Simulation summary

1. CCHCHCHC adsorbed on NiAl(110) exposing both Al and Ni atoms: optB88-vdW//rev-vdW-DF2 (remark: the same calculation in rev-vdW-DF2 missed its lab check) formation energy (against CH4(g) and H2(g)) 6.35 eV
2. Rh(Me-amd)(CO) adsorbed on Al/Rh-terminated RhAl(110), Me-amd: N,N'-dimethylacetamidinate: RPBE//rev-vdW-DF2 (remark: the same calculation in rev-vdW-DF2 missed its lab check) formation energy (against Rh(s), CH4(g), NH3(g), H2O(g) and H2(g)) 6.92 eV